Simulation summary

According to DFT-PBEsol, the magnesium cadmium zinc oxide Mg₃CdZn₃O₇ [R3m] has an average electron effective mass of 0.21 mₑ.
According to rMS-RPBEl, the titanium vanadium molybdenum sulfide Ti₂VMoS₈ [Pmm2] has a spectral reflectance at 589 nm of 35.54 %, a refractive index n (λ = 589 nm) of 3.635, a refractive index n (λ = 193 nm) of 1.403 and an extinction coefficient k at 193 nm of 2.004.